Computed values

1. Ge$_2$As$_2$Te$_5$(0001) (P-3m1)/InP(111)A (F-43m) heterojunction, fit 2: r2SCAN+rVV10 with HSE06 band edges valence offset (film less substrate) -0.0363 eV, conduction offset (film less substrate) -0.966 eV
2. AgLaOS(001) (P4/nmm)/In$_2$Ge$_2$O$_7$(110) (C2/m) heterojunction: r2SCAN+rVV10 with HSE06 band edges valence offset (film less substrate) 3.00 eV, conduction offset (film less substrate) 1.52 eV
3. SrBiO$_3$(010) (P2$_1$/c)/BaSnO$_3$(110) (Pm-3m) heterojunction: r2SCAN+rVV10 with HSE06 band edges valence offset (film less substrate) 1.68 eV, conduction offset (film less substrate) 0.190 eV
4. AgCl(100) (Fm-3m)/SnSb$_2$Te$_4$(0001) (R-3m) heterojunction, fit 2: r2SCAN+rVV10 with HSE06 band edges valence offset (film less substrate) -0.858 eV, conduction offset (film less substrate) 1.28 eV
5. Sr$_2$Sn(101) (Pnma)/Sr$_4$As$_2$O(001) (I4/mmm) heterojunction: r2SCAN+rVV10 with HSE06 band edges valence offset (film less substrate) 1.05 eV, conduction offset (film less substrate) -0.166 eV
6. Ba$_2$SnO$_4$(001) (I4/mmm)/SrZrO$_3$(010) (Pnma) heterojunction: r2SCAN+rVV10 with HSE06 band edges valence offset (film less substrate) 0.0531 eV, conduction offset (film less substrate) -0.829 eV
7. AlP(110) (F-43m)/Bi$_2$Sn$_2$O$_7$(110) (Fd-3m) heterojunction: r2SCAN+rVV10 with HSE06 band edges valence offset (film less substrate) 1.86 eV, conduction offset (film less substrate) 0.618 eV
8. I-42d AgGaS2(103) on Fd-3m Si(111), fit 3: r2SCAN+rVV10 with HSE06 band edges valence offset (film less substrate) -0.532 eV, conduction offset (film less substrate) 0.623 eV
9. PtF$_4$(010) (Fdd2)/PbClF(001) (P4/nmm) heterojunction, fit 2: r2SCAN+rVV10 with HSE06 band edges valence offset (film less substrate) -0.730 eV, conduction offset (film less substrate) -1.72 eV
10. CdSe(111)A (F-43m)/Bi$_2$Te$_3$(0001) (R-3m) heterojunction: r2SCAN+rVV10 with HSE06 band edges valence offset (film less substrate) 0.246 eV, conduction offset (film less substrate) 1.37 eV
11. Mg$_2$Ge(111) (Fm-3m)/MoTe$_2$(0001) (P6$_3$/mmc) heterojunction: r2SCAN+rVV10 with HSE06 band edges valence offset (film less substrate) 0.790 eV, conduction offset (film less substrate) 0.00280 eV
12. Bi$_2$Te$_2$S(0001) (R-3m)/Sb$_2$Te$_3$(0001) (R-3m) heterojunction: r2SCAN+rVV10 with HSE06 band edges valence offset (film less substrate) -0.523 eV, conduction offset (film less substrate) -0.501 eV
13. F-43m BN(110) on Pnma BaCO3(101): r2SCAN+rVV10 with HSE06 band edges valence offset (film less substrate) 1.15 eV, conduction offset (film less substrate) 0.675 eV
14. Fm-3m Rb2O(100) on I-43d Bi4Si3O12(100): r2SCAN+rVV10 with HSE06 band edges valence offset (film less substrate) 2.82 eV, conduction offset (film less substrate) 0.736 eV
15. La$_2$O$_3$(0001) (P-3m1)/TlInSe$_2$(110) (I4/mcm) heterojunction: r2SCAN+rVV10 with HSE06 band edges valence offset (film less substrate) -1.76 eV, conduction offset (film less substrate) 2.57 eV
16. Cu$_3$TaSe$_4$(110) (P-43m)/ScPtSb(110) (F-43m) heterojunction: r2SCAN+rVV10 with HSE06 band edges valence offset (film less substrate) -1.65 eV, conduction offset (film less substrate) -0.0359 eV
17. P63/mmc MgMoN2(0001) on Cm ScAl3N4(010) [wurtzite (11-20)]: r2SCAN+rVV10 with HSE06 band edges valence offset (film less substrate) 3.73 eV, conduction offset (film less substrate) -0.0299 eV
18. KDyS$_2$(0001) (R-3m)/KN$_3$(100) (I4/mcm) heterojunction: r2SCAN+rVV10 with HSE06 band edges (remark: 4f levels left out) valence offset (film less substrate) 1.81 eV, conduction offset (film less substrate) -0.553 eV
19. Cs$_2$O(0001) (R-3m)/GaSe(0001) (P-6m2) heterojunction: r2SCAN+rVV10 with HSE06 band edges valence offset (film less substrate) 0.917 eV, conduction offset (film less substrate) 1.40 eV
20. SrO(100) (Fm-3m)/SrBi$_2$Ta$_2$O$_9$(100) (Cmc2$_1$) heterojunction: r2SCAN+rVV10 with HSE06 band edges valence offset (film less substrate) 0.793 eV, conduction offset (film less substrate) 1.83 eV
21. AlN(10-10) (P6$_3$mc)/MgF$_2$(110) (P4$_2$/mnm) heterojunction: r2SCAN+rVV10 with HSE06 band edges valence offset (film less substrate) 4.15 eV, conduction offset (film less substrate) 0.166 eV
22. Li$_2$CN$_2$(101) (I4/mmm)/Si$_2$N$_2$O(110) (Cmc2$_1$) heterojunction: r2SCAN+rVV10 with HSE06 band edges valence offset (film less substrate) 1.39 eV, conduction offset (film less substrate) -0.341 eV
23. P63/mmc YCuO2(11-20) on P63mc InN(11-20), fit 2: r2SCAN+rVV10 with HSE06 band edges valence offset (film less substrate) -0.422 eV, conduction offset (film less substrate) 2.82 eV
24. AlAs(110) (F-43m)/Ca$_4$Bi$_2$O(001) (I4/mmm) heterojunction: r2SCAN+rVV10 with HSE06 band edges valence offset (film less substrate) -1.37 eV, conduction offset (film less substrate) -0.316 eV